| crystal | space group | case | method | remark | result |
|---|---|---|---|---|---|
| PtSe$_{6}$Sn$_{2}$ | No. 164 | -2.4% strain applied along the [11$\bar{2}$0] axis | PBE+D3(BJ) | - | energy difference ΔE with respect to the unstrained lattice 4.195 meV/atom; uniaxial stress (+ tensile, − compressive) -2.429 GPa |
| NiFe | C2/m | -1.5% biaxial strain in the (001) plane | SevenNet-l3i5 (machine-learned potential) | - | energy difference ΔE with respect to the unstrained lattice 2.688 meV/atom; avg. in-plane stress (+ = tension) -2.599 GPa |
| Sn2Si7C | P1 | +2.4% biaxial strain in the (001) plane, other dimensions held | SevenNet-l3i5 (machine-learned potential) | doubtful: it relaxed to a cell whose proportions differ from the given one's by over 8% | energy difference ΔE with respect to the unstrained lattice 10.63 meV/atom; avg. in-plane stress (+ = tension) 3.318 GPa |
| CdFe$_{2}$O$_{4}$ | No. 141 | +2% biaxial strain parallel to (001) | MACE-MPA-0 (machine-learned potential) | doubtful | energy difference ΔE with respect to the unstrained lattice 4.665 meV/atom; avg. in-plane stress (+ = tension) 2.971 GPa |
| CoMnNi$_{6}$ | No. 123 | -0.8% biaxial strain parallel to (001) | optB88-vdW | doubtful: it includes the strain energy of another functional's geometry | energy difference ΔE with respect to the unstrained lattice 5.275 meV/atom |
| AsIn$_{2}$P | No. 115 | -3% biaxial strain parallel to (001) | GFN1-xTB (tight binding) | - | energy difference ΔE with respect to the unstrained lattice 10.03 meV/atom; avg. in-plane stress (+ = tension) -1.994 GPa |
| Mo$_{3}$Se$_{4}$Te$_{4}$W | No. 187 | biaxially strained by +2% in the (0001) plane, cell otherwise fixed | rev-vdW-DF2 | - | energy difference ΔE with respect to the unstrained lattice 9.697 meV/atom; avg. in-plane stress (+ = tension) 3.356 GPa |
| SnGeSe2 | R-3m | +3.6% uniaxial strain along [11-20] | r2SCAN meta-GGA | - | energy difference ΔE with respect to the unstrained lattice 7.315 meV/atom; uniaxial stress (+ tensile, − compressive) 2.639 GPa |
| Na$_{2}$NbO$_{6}$Ta | No. 146 | biaxially strained by +3% in the (0001) plane, cell otherwise fixed | r2SCAN meta-GGA | - | energy difference ΔE with respect to the unstrained lattice 19.45 meV/atom; avg. in-plane stress (+ = tension) 7.811 GPa |
| Ge$_{2}$S$_{5}$SbSc | - | 2D slab, biaxial in-plane strain ε = +0.5% | MACE-MPA-0 (machine-learned potential) | - | energy difference ΔE with respect to the unstrained lattice 0.313 meV/atom; mean in-plane stress (σ$_{xx}$ + σ$_{yy}$)/2 (negative in compression) 0.702 N/m |
| CdCl$_{4}$Zn | No. 12 | +2.4% biaxial strain parallel to (100) | PET-MAD-S 1.6+D3(BJ) (machine-learned potential) | - | energy difference ΔE with respect to the unstrained lattice 7.124 meV/atom; avg. in-plane stress (+ = tension) 2.015 GPa |
| GaIn$_{3}$Se$_{4}$ | No. 156 | +2.4% strain applied along the [1$\bar{1}$00] axis | PET-OMat-S+D3(BJ) (machine-learned potential) | - | energy difference ΔE with respect to the unstrained lattice 2.730 meV/atom; uniaxial stress (+ tensile, − compressive) 1.292 GPa |
| Al$_{3}$GaP$_{4}$ | No. 8 | +1.2% strain applied along the [010] axis | PET-MAD-S 1.6 (machine-learned potential) | - | energy difference ΔE with respect to the unstrained lattice 1.133 meV/atom; uniaxial stress (+ tensile, − compressive) 1.492 GPa |
| rock salt AlN | - | biaxially strained by +1.6% in the (111) plane, cell otherwise fixed | MEAM (force field) | - | energy difference ΔE with respect to the unstrained lattice 9.432 meV/atom; avg. in-plane stress (+ = tension) 10.53 GPa |
| Bi3SbTe6 | R3m | +0.5% biaxial strain in the (001) plane | GFN1-xTB (tight binding) | - | energy difference ΔE with respect to the unstrained lattice 0.262 meV/atom; avg. in-plane stress (+ = tension) 0.276 GPa |
| CoNiSi$_{4}$ | No. 123 | +3% biaxial strain parallel to (001) | CHGNet 0.3.0 (machine-learned potential) | - | energy difference ΔE with respect to the unstrained lattice 4.899 meV/atom; avg. in-plane stress (+ = tension) 2.095 GPa |
| C$_{2}$SiSn | No. 115 | -3% biaxial strain parallel to (110) | PBE+D3 | doubtful | energy difference ΔE with respect to the unstrained lattice 24.30 meV/atom; avg. in-plane stress (+ = tension) -10.38 GPa |
| Al$_{2}$Ga$_{2}$InN$_{6}$Sc | No. 8 | +0.5% biaxial strain parallel to (100) | DFT (PBEsol) | - | energy difference ΔE with respect to the unstrained lattice 0.506 meV/atom; avg. in-plane stress (+ = tension) 1.433 GPa |
| AlInPSb | No. 160 | +4.5% biaxial strain parallel to (0001) | RPBE+D3 | - | energy difference ΔE with respect to the unstrained lattice 33.85 meV/atom; avg. in-plane stress (+ = tension) 4.082 GPa |
| Au4N3Br2Cl | C2 | -1.5% uniaxial strain along [100] | r2SCAN meta-GGA | - | energy difference ΔE with respect to the unstrained lattice 0.750 meV/atom; uniaxial stress (+ tensile, − compressive) -0.760 GPa |
| Cd$_{4}$Hg$_{4}$S$_{7}$Se | No. 6 | biaxially strained by +1% in the (001) plane, cell otherwise fixed | DFT (PBEsol) | - | energy difference ΔE with respect to the unstrained lattice 2.004 meV/atom; avg. in-plane stress (+ = tension) 1.259 GPa |
| CdMgTe$_{2}$ | No. 160 | +1.5% biaxial strain parallel to (0001) | PET-OMat-S (machine-learned potential) | - | energy difference ΔE with respect to the unstrained lattice 3.212 meV/atom; avg. in-plane stress (+ = tension) 0.952 GPa |
| CoMn | No. 221 | -3% biaxial strain parallel to (111) | PET-OMat-S (machine-learned potential) | - | energy difference ΔE with respect to the unstrained lattice 26.02 meV/atom; avg. in-plane stress (+ = tension) -12.96 GPa |
| Cd$_{2}$SeTe | No. 156 | +1.5% biaxial strain parallel to (0001) | PET-MAD-S 1.6 (machine-learned potential) | - | energy difference ΔE with respect to the unstrained lattice 3.079 meV/atom; avg. in-plane stress (+ = tension) 1.014 GPa |